Compound	System	Theory	Remark	Number of broken back bonds in the cell
initially bare m-WO3(001) after substitution of 2.8 O/nm² by 2 F per O removed	1.08 nm² cell	r²SCAN+rVV10	-	0
GaN(10-10) + 6.1 H/nm² (adsorbed on the bare surface)	0.99 nm² cell	r²SCAN+rVV10	-	0
a rearranged form of fluorinated α-Al2O3(1-102), with terminal F and bridging F, after adsorbing 4.9 HF per nm²	1.22 nm² cell	r²SCAN+rVV10	a rebuilt layer, which a real surface needn't reach	17
GaAs(110) + 11.8 Br/nm² (adsorbed on the bare surface)	1.35 nm² cell	r²SCAN+rVV10	a rebuilt layer, which a real surface needn't reach	13
initially bare wurtzite-structure ZnO(10-10) in which each of 1.5 O per nm² has been replaced by 2 Br	1.34 nm² cell	r²SCAN+rVV10	a rebuilt layer, which a real surface needn't reach	2
ZrN(100) + 28.6 H/nm² (adsorbed on the bare surface)	0.84 nm² cell	r²SCAN+rVV10	a rebuilt layer, which a real surface needn't reach	12
hydroxylated tetragonal SrTiO3(001) surface with SrO termination in reconstructed form, carrying OH that bridge two Sr and lattice OH, after 6.6 OH per nm² were exchanged for Br	1.21 nm² cell	r²SCAN+rVV10	a rebuilt layer, which a real surface needn't reach	8
hydroxylated bixbyite Y2O3(111) slab with 3.1 OH_br per nm² plus 3.1 adsorbed HCl per nm²	1.94 nm² cell	r²SCAN+rVV10	a rebuilt layer, which a real surface needn't reach	4
N/Rh(111) with 16.1 N atoms nm⁻² adsorbed on the originally clean surface	0.75 nm² cell	r²SCAN+rVV10	a rebuilt layer, which a real surface needn't reach; r2SCAN+rVV10's magnetism here may be an artefact	18
α-quartz SiO2(10-10) with 7.6 vicinal silanols per nm², after adsorbing 0.8 HCl per nm²	1.31 nm² cell	r²SCAN+rVV10	-	0